DFT results

Task: estimate the r2SCAN+rVV10 result for monolayer MoSeS stacked on monolayer Mo0.75W0.25S2.
Answer: E_b 17.60 meV Å⁻², d_interlayer 3.388 Å and interfacial dipole shift 0.027 eV

Q: What does r2SCAN+rVV10 give for monolayer WSe2 stacked on monolayer Mo0.25W0.75Se2?
A: The E_b is 17.48 meV Å⁻², the d_interlayer is 3.55 Å and the interfacial dipole shift is -0.022 eV.